Calculated properties

Compound, System, Method, Remark, Closest-contact distance between adsorbate H and surface Ta atoms not bonded to each other [Å]
"EtSH adsorbed on θ-TaN(0001), with a full layer of NH in the places of the next N", "coverage 1.12 per nm², intact", r2SCAN+rVV10, an idealized termination, 3.21